Calculated properties

gas-phase dissociative ionization e⁻ + WF5(OSiMe3) → WF5 + OSiMe3⁺ (rearranged) + 2 e⁻
functional: r2SCAN-D4//ωB97X-D3(BJ)
remark: not checked against measurements
thermodynamic energy threshold E_thr at 0 K: 11.02 eV

hydroxylated monoclinic HfO2(-111) at 2.3 terminal and 2.3 bridging OH per 100 Å², after adsorbing 0.8 HCl per 100 Å², in-plane supercell area: 1.31 nm2
functional: r2SCAN+rVV10
remark: from a provisional projection
mean Cl-Hf ICOHP for added Cl bonded to 1 Hf: -4.36 eV
mean Cl-Hf bond order (ICOBI) for added Cl bonded to 1 Hf: 0.71